LDA predicts that hexagonal tripotassium phosphide (K3P) [P63/mmc] (remark: doubtful: it includes the strain energy of another functional's geometry) has a formation energy of -0.29 eV per atom.
PBE predicts that monoclinic ordered Zr0.25Hf0.75O2 [Cm] has a mean atomic volume of 14.8 Å^3/atom.